ScInAl$_2$N$_4$ [R3m], neutral indium on the scandium site ($\mathrm{In_{Sc}}$), 32-atom cell, from the pure elements by MS2 (remark: doubtful: it includes the strain energy of another functional's geometry) => energy of formation 4.59 eV
In3Ga4AlP8 [Pm], neutral P vacancy (site 8 of 8), 32-atom cell, from the pure elements by DFT (r2SCAN) => energy of formation 3.17 eV
PbCdSe$_2$ [R-3m], neutral missing cadmium atom ($\mathrm{v_{Cd}}$), 28-atom cell, from the pure elements by DFT (LDA) (remark: doubtful: it includes the strain energy of another functional's geometry) => energy of formation 2.05 eV
InAlO$_3$ [R3c], neutral fluorine at an interstitial site ($\mathrm{F_{i}}$), 40-atom cell, from the pure elements by DFT (LDA) (remark: doubtful: it includes the strain energy of another functional's geometry) => energy of formation 0.93 eV
WSeTe, neutral tungsten on the tellurium site ($\mathrm{W_{Te}}$) in a sheet, under +1.2% of biaxial strain in its plane, 36-atom cell, from the pure elements by MACE-MPA-0 (machine-learned potential) => energy of formation 2.79 eV
GeSi$_5$C$_6$ [P3m1], neutral copper at an interstitial site ($\mathrm{Cu_{i}}$), 48-atom cell, from the pure elements by DFT-PBEsol => energy of formation 5.30 eV
NbW3S7Se [P3m1], neutral Se-on-S antisite (site 2 of 7), 36-atom cell, from the pure elements by DFT-PBE (remark: doubtful: it includes the strain energy of another functional's geometry) => energy of formation 0.52 eV
epsilon-Ti2N [P42/mnm], neutral N vacancy, 24-atom cell, Ti-rich by DFT (r2SCAN) => energy of formation 0.19 eV
HfTiCl8 [P2], neutral Cl vacancy (site 3 of 4), 30-atom cell, from the pure elements by MACE-MPA-0+D3(BJ) (machine-learned potential) => energy of formation 2.16 eV
AlPSe4 [C2], neutral Al vacancy, 36-atom cell, from the pure elements by DFT (LDA) (remark: doubtful: it includes the strain energy of another functional's geometry) => energy of formation 3.62 eV
Si, neutral fluorine at an interstitial site ($\mathrm{F_{i}}$), 32-atom cell, from the pure elements by SevenNet-l3i5 (machine-learned potential) => energy of formation -1.09 eV
InCu$_3$O$_2$ [R-3m], neutral missing indium atom ($\mathrm{v_{In}}$), 24-atom cell, from the pure elements by DFT-PBE => energy of formation 0.59 eV
CsAlO$_2$ [Fd-3m], neutral missing oxygen atom ($\mathrm{v_{O}}$), 32-atom cell, from the pure elements by SevenNet-0 (machine-learned potential) => energy of formation 6.78 eV
TiZrN2 [P4/mmm], neutral N vacancy (next to 2 Ti and 4 Zr), 32-atom cell, from the pure elements by DFT (r2SCAN) => energy of formation 3.58 eV
Co$_3$NiGeSi$_3$ [R3], neutral missing germanium atom ($\mathrm{v_{Ge}}$), 32-atom cell, from the pure elements by SCAN (remark: doubtful: it includes the strain energy of another functional's geometry) => energy of formation 0.95 eV
SnZnSeTe [R3m], neutral Zn vacancy, 28-atom cell, from the pure elements by PET-MAD-S 1.6 (machine-learned potential) (remark: doubtful: it includes the strain energy of another functional's geometry) => energy of formation 1.14 eV
Bi$_2$InSbTe$_6$, neutral missing tellurium atom ($\mathrm{v_{Te}}$) (site 6 of 6) in a sheet, 20-atom cell, from the pure elements by DFT-PBE => energy of formation 1.05 eV
full-Heusler NbFe$_2$Al [Fm-3m], neutral missing niobium atom ($\mathrm{v_{Nb}}$), 32-atom cell, from the pure elements by optB86b-vdW => energy of formation 4.72 eV
InGaAl2O6 [R3], neutral Ga interstitial, 40-atom cell, from the pure elements by PBE+D3(BJ) (remark: doubtful: it includes the strain energy of another functional's geometry) => energy of formation 6.49 eV
Pt$_2$CdSn [P-6m2], neutral missing tin atom ($\mathrm{v_{Sn}}$), 32-atom cell, from the pure elements by DFT-PBE => energy of formation 2.94 eV
TiTaCN [R3m], neutral missing tantalum atom ($\mathrm{v_{Ta}}$), 28-atom cell, from the pure elements by DFT (r2SCAN) => energy of formation 2.62 eV
Ti$_2$CuAl [Pmmm], neutral aluminum on the copper site ($\mathrm{Al_{Cu}}$), 32-atom cell, from the pure elements by DFT-PBEsol => energy of formation -0.64 eV
SiGe$_3$N$_4$O$_2$ [P1], neutral interstitial oxygen ($\mathrm{O_{i}}$), 30-atom cell, from the pure elements by MACE-MPA-0 (machine-learned potential) => energy of formation 0.68 eV
CuCrS2 [R3m], neutral Cr vacancy, under +3% of biaxial strain in the (0001) plane, 28-atom cell, from the pure elements by DFT (r2SCAN) (remark: doubtful: it includes the strain energy of another functional's geometry) => energy of formation 3.18 eV